First-principles data

## NiAgF2 (R-3m), (11-20) surface, 7.3 Å film
SevenNet-l3i5 (machine-learned potential) results
surface energy: 0.7 J/m2

## orthorhombic Na<sub>2</sub>PtS<sub>2</sub> (Immm, #71), (100)-oriented surface, thickness t = 10.6 Å
DFT (r2SCAN) results
surface energy: 1.3 J/m2

## tetragonal Cu<sub>2</sub>GaAsSe<sub>4</sub> (I-42m, #121), (100)-oriented surface, thickness t = 11.4 Å
DFT (PBEsol) results
surface energy: 0.6 J/m2

## ZrTi2GeO8 (Cmm2), (010) surface, 9.9 Å film
HISS results
remark: doubtful: it includes the strain energy of another functional's geometry
surface energy: 1.1 J/m2

## Au6AgIn3 (P21/m), (010) surface, 4.6 Å film
hybrid DFT (HSE06) results
remark: doubtful: it includes the strain energy of another functional's geometry
surface energy: 0.7 J/m2

## CoNi2Zn (I4/mmm), (100) surface, 7.1 Å film
SOGGA results
remark: doubtful: it includes the strain energy of another functional's geometry
surface energy: 2.4 J/m2

## tetragonal Cu<sub>2</sub>CdSiS<sub>4</sub> (I-42m, #121), (100)-oriented surface, thickness t = 10.8 Å
DFT (LDA) results
surface energy: 1.1 J/m2

## tetragonal Zr<sub>5</sub>Al<sub>3</sub> (I4/mcm, #140), (101)-oriented surface, thickness t = 12.0 Å
hybrid DFT (HSE06) results
remark: doubtful: it includes the strain energy of another functional's geometry
surface energy: 1.8 J/m2